Computed values

Calculations on ScGa2AlN4 (Cmm2) with MACE-MPA-0 (machine-learned potential) yield a volume of 9.9 Å^3/atom.

With DFT (PBE), we obtain for NaBiTi2O6 (C2/m) (remark: without LO-TO splitting) a highest-frequency Γ mode without LO–TO splitting of 829 1/cm.